First-principles data

Within r2SCAN, the Hᵢ-Hᵢ associate in zinc-blende InP [F4̄3m] (in its lowest form at each charge) is found to have a lowest eigenvalue of the elastic dipole tensor in charge state 0 (positive for lattice expansion) of 1.9 eV, an intermediate eigenvalue of the elastic dipole tensor in charge state 0 (positive for lattice expansion) of 2.7 eV and a P1 in the 0 charge state (elastic dipole principal values ordered P1 ≥ P2 ≥ P3, positive for dilatation of the crystal) of 2.7 eV.
Within HSE06 (relaxed in HSE06), the Cl dopant at the O site of amorphous In-Zn-O with cation ratio In:Zn = 1:2 (at an O site originally bonded to Zn at 1.87 Å, Zn at 1.89 Å, In at 2.13 Å, Fermi level at the conduction band minimum, against ½Cl2 and ½O2) (remark: a learned potential made the glass; not checked against measurements; one site in one model) is found to have an energy required to form the defect in charge state +1 of 0.70 eV.
Within HSE06, the point defect Zr_Si in α-N₄Si₃ (on the 6c site with 4 N neighbours at a mean 1.74 Å, with the pure elements as reservoirs) (remark: a hybrid suits this metal reservoir poorly; not checked against measurements) is found to have a defect formation energy with EF halfway between the VBM and CBM of 0.59 eV, a most stable charge state with the Fermi level at midgap of 0.00 e, a defect formation energy at the valence band maximum (q = 0) of 0.59 eV, a defect formation energy at the valence band maximum (q = -1) of 5.52 eV, a defect formation energy at the valence band maximum (q = -3) of 16.60 eV and a defect formation energy at the valence band maximum (q = -4) of 22.28 eV.
The band of the symmetric Ge-H stretch of GeH3 bonded to Ge (one mode per cell) at the reacting site before the step GeH3* → GeH* + H2(g) (at the two atoms of one dimer (Ge-GeH3 and Ge-H)) on otherwise H-covered Si(001)-2×1 (2.4 nm² cell) was studied in PBEsol, where its ν̃_harm equals 2062 1/cm.
gaseous Mo(NtBu)Me (name: (tert-butylimido)(methyl)molybdenum) was studied in binary-encounter-Bethe (BEB) theory on Hartree-Fock orbitals with an ωB97M-V threshold (remark: not checked against measurements; Hartree-Fock's electronic state may differ from DFT's), where its ionization rate constant Kiz for Maxwellian electrons at Te = 2 eV equals 8.2e-16 m³/s, its ionization rate constant Kiz for Maxwellian electrons at Te = 3 eV equals 5.2e-15 m³/s, its ionization rate constant Kiz for Maxwellian electrons at Te = 5 eV equals 3e-14 m³/s and its ionization rate constant Kiz for Maxwellian electrons at Te = 10 eV equals 1.5e-13 m³/s.
A vacancy of Zn next to a vacancy of Zn in InGaZnO4 [P2/m] (Ga and Zn ordered in rows, charge -1, spin 1/2, about C1 symmetry, nucleus: O with 1 O at 1.31 Å and 1 In at 2.27 Å, part of the defect and with the most spin) was studied in HSE06, where its p contribution to the site's PAW-sphere spin magnetisation equals 0.416 electrons.
Within harmonic transition-state theory on rev-vdW-DF2, CH₃NCH₂(a) → CH₃NCH(a) + H(a) on the Si-terminated (110) face of Mo₃Si (remark: this method missed its lab check on barriers) is found to have a log10 of the forward rate constant in s⁻¹ at 200 °C of 6.8, a log10 of the forward rate constant in s⁻¹ at 300 °C of 8.0, a log10 of the forward rate constant in s⁻¹ at 400 °C of 8.9, a 300 °C reverse rate constant per site at unit coverages, log10(k/s⁻¹) of 10.0 and a log10 of the reactive sticking probability at 300 °C of 0.0.
the reaction Ir(C2H4)2Cp(g) + Al(CH3)3(g) → IrAl(s) + CpH(g) + 2 C2H4(g) + 2/3 C2H2(g) + 5/3 CH4(g) was studied in optB88-vdW//rev-vdW-DF2 (remark: this method missed its lab check, putting depositions too far uphill), where its ΔEel for the reaction equals -0.92 eV, its reaction free energy at 200 °C with each gas at 1 bar equals -3.08 eV, its reaction free energy at 300 °C with each gas at 1 bar equals -3.50 eV and its reaction free energy at 400 °C with each gas at 1 bar equals -3.91 eV.
the ethylenediamine-assisted reaction Si(OH)₂F-OSiH₃ + H2O (aq, Si-O cleavage, SiO₂ cluster model) (3 further explicit waters, etchant at 1 mol/L, an alternative to the lowest path found, associative path) was studied in ωB97M-V/C-PCM//B3LYP-D4 (remark: this method missed its lab check), where its Gibbs free energy barrier at 25 °C (largest rise from the reactants or any preceding minimum) equals 54.1 kJ mol⁻¹.
Within B2GP-PLYP-D3(BJ)//ωB97X-D3(BJ), the gas-phase ion-pair formation e⁻ + CrO2H(OiPr) → CrO2H⁻ + OiPr⁺ (rearranged) + e⁻ (remark: not checked against measurements; the double hybrid and the other functionals disagree) is found to have a thermochemical threshold Eth(0 K) of 7.76 eV.
Within ωB97M-V//ωB97X-D3(BJ), the gas-phase dissociation MoCl2(PMe3)⁺ → MoCl(PMe3) + Cl⁺ (remark: not checked against measurements) is found to have a ΔE of dissociation at 0 K of 10.21 eV.
SiBr₄ adsorbate on the clean (0001) surface of cobalt (coverage 1.19 per nm², intact) was studied in r2SCAN+rVV10 (remark: at best metastable, as a reacted form is lower in r2SCAN+rVV10), where its Bader charge on the adsorbate (net, positive for electron loss) equals -0.05 e, its work function shift upon adsorption equals -1.03 eV and its modulus of the adsorbate's Hirshfeld-projected spin magnetic moment equals 0.07 Bohr magnetons.